DFT results

When the (110) surface plane of Cu<sub>2</sub>In<sub>2</sub>SeS<sub>3</sub> [C2] is calculated with r2SCAN+rVV10, the surface energy per unit area is 0.63 J m⁻².
When Sr<sub>3</sub>GeO<sub>5</sub> [P4/ncc] is calculated with DFT-HSE06, the atomic volume is 16.0 Å3/atom.
We ran DFT-r2SCAN on the (101) surface plane of NdZnAsO [P4/nmm] and found that its surface energy per unit area is 0.92 J m⁻².
We ran r2SCAN+rVV10 on ZnSnSbP [Cc] and found that its shear modulus G is 34 GPa and its Young's modulus E is 87 GPa.
We ran DFT-r2SCAN on CsGdCdSe<sub>3</sub> [Cmcm] and found that its shear modulus G is 15 GPa and its Young's modulus E is 37 GPa.
When KCuS [Pnma] is calculated with DFT-r2SCAN, the bulk modulus B is 19 GPa.
We ran r2SCAN+rVV10 on Ti<sub>4</sub>NbIn<sub>3</sub> [I4/mmm] and found that its shear modulus G is 51 GPa and its Young's modulus E is 133 GPa.
When Ca<sub>3</sub>Ni<sub>2</sub>Zn<sub>2</sub>P<sub>4</sub> [P-3m1] is calculated with DFT-r2SCAN, the E<sub>form</sub> is -0.93 eV per atom.